Simulation summary

Formula, Case, Theory, Remark, Result
β-Si3N4 (0001) with surface densities of 6.0 nm⁻² for NH2 and 6.0 nm⁻² for NH, "C atom (in C2H5Zn; bonded to 3 H and C) of the adsorbed product of the step N-H* + ZnEt2 → N-ZnEt* + C2H6, θ = 0.67 nm⁻²", r2SCAN on r2SCAN+rVV10 geometries, the product may have lower forms, "Bader charge of C (ground state) 0.02 e; Bader charge of C (with the core hole, counting its charge) -1.07 e; adsorbate's gain of Bader electrons with the core hole (which overstates the charge transfer) 0.13"
a-InGaZnO4 model prepared by cooling at 270 K/ps, "O atom (bonded to 2 In and 1 Ga; 3.77 Å from the defect) at interstitial H (charge +1; as a hydroxyl; nearest metals Ga at 2.4 Å, In at 2.6 Å, In at 2.8 Å, Zn at 2.9 Å and Ga at 3.1 Å)", LAK on r2SCAN geometries, such values missed their lab check; a learned potential made the glass, quadrupole coupling C_Q of ¹⁷O 4.05 MHz
"amorphous multicomponent oxide with In, Ga and Zn cations in a mole ratio of 1:2:1", "Zn atom (bonded to 4 O; 3.31 Å from the defect) at an O vacancy (charge 0; the missing O was bonded to 1 In and 2 Ga; nearest metals Ga at 1.4 Å, In at 1.7 Å, Ga at 2.9 Å, Zn at 3.3 Å and Ga at 3.4 Å)", LAK on r2SCAN geometries, such values missed their lab check; a learned potential made the glass, quadrupole coupling C_Q of ⁶⁷Zn -18.5 MHz
bare (0001)-oriented ruthenium surface, "surface Ru atom (bonded to 9 Ru, and to Cl and W of the adsorbate; 0.1 Å above the adsorbate-free surface's top heavy atom; one of 2 alike) beside reacted WCl5 (split into Cl3W (on Ru) and 2 × Cl (on Ru)), θ = 0.99 nm⁻²", RPBE ΔSCF on r2SCAN+rVV10 geometries, "its lab check passed, but had no case like this; other products may be lower", "core-level Ru 3d5/2 binding energy (from the Fermi level, calibrated to one measured line) 279.71 eV; core-level Ru 3d5/2 binding-energy shift (relative to the substrate's own line) -0.28 eV"
Te_S point defect in suspended monolayer 1T-ZrS2, -, hybrid DFT (HSE06), "such sites, shapes and spins missed their lab check", "net spin moment (charge 0) 0.0 μB; distance from the Te atom to its nearest neighbour, Zr (charge 0) 2.91 Å; Bader charge of the Te atom (charge 0) -0.85 e"
Al2O3 on GaAs(001) (Ga-term.), Al atom (bonded to 5 O at 1.81 to 1.96 Å; 6.6 Å into the amorphous Al2O3 from the interface) in a stack, HSE06 ΔSCF, atoms' shifts narrowly missed their lab check; one small model of the interface; the frozen core made Al's shifts 12% off in test molecules, core-level Al 2p binding-energy shift (relative to the mean line inside the amorphous Al2O3) 0.40 eV
"polar orthorhombic HfO2 whose cation sites are 6.25% Al and 3.12% Ti, with 1.56% of the O sites vacant to compensate", "fully relaxed Hf29Al2TiO63 supercell, one special quasi-random structure", DFT (r2SCAN), -, mean static permittivity (at fixed strain) 25.0; static permittivity along the long axis a (at fixed strain) 19.5; static permittivity along b (at fixed strain) 25.9; static permittivity along the polar axis c (at fixed strain) 29.7
clean Si(001)-(2×1) surface, "band of the scissor of PH2 bonded to Ge (one mode per cell) at the reacting site after the step PH3(g) → PH2* + H* (at the two atoms of one dimer (bare Ge and bare Ge)), 2.4 nm² supercell", DFT (PBEsol), not checked against measurements; the product may have lower forms, "infrared intensity (per cell, field normal to the surface) 0.8 km/mol"
a-SiO2 slab with 4.1 surface OH per nm², "reaction Ru(tmm)(CO)3 → Ru(tmm)(CO)2* + CO (Ru(tmm)(CO)3 = tricarbonyl(trimethylenemethane)ruthenium) at a full inhibitor layer of (3-aminopropyl)triethoxysilane (bound by APTES + H* → SiC7H18NO2* + C2H6O; 1.4 per nm²), 10 Pa gas pressure, 1.45 nm² cell", transition-state theory on r2SCAN+rVV10, "not checked against measurements; from a constrained structure, not a true saddle; one patch of a glass that a learned potential made; the slab has a lower form; with estimated vibrations", log10 of the prefactor of the reaction from the adsorbed state in s⁻¹ (250 °C) 11.9; log10 of the rate constant of the reaction from the adsorbed state in s⁻¹ (250 °C) -9.3
amorphous In-Ga-Zn oxide (In:Ga:Zn = 2:1:1), "In atom (bonded to 6 O; 2.68 Å from the defect) at interstitial H (charge -1; as a hydroxyl; nearest metals Ga at 2.3 Å, Zn at 2.5 Å, In at 2.7 Å, In at 2.8 Å and Zn at 2.8 Å)", HSE06 on r2SCAN geometries, "such values missed their lab check, which had only other elements; a learned potential made the glass; it may ionize in a larger cell; metals trap two of the electrons, and in HSE06 such forms are almost never as stable as charge +1; includes a lasting rearrangement of the glass", quadrupole coupling C_Q of ¹¹⁵In 149 MHz
Si-terminated bare CoSi2(111) surface (outermost trilayer Si-Co-Si), "surface Co atom (bonded to H and 7 Si, and to C of the adsorbate; 0.4 Å below the adsorbate-free surface's top heavy atom) beside intact adsorbed MgCp2, θ = 0.91 nm⁻²", RPBE ΔSCF on r2SCAN+rVV10 geometries, "its lab check passed, but had no case like this; partly dissociated, with a bond stretched by over 18%; its calibration, in a metal, may not carry over", "core-level Co 2p3/2 binding energy (from the Fermi level, calibrated to one measured line) 778.49 eV"
gaseous RhHCpCl, -, ωB97X-D3(BJ), -, dipole moment 6.14 D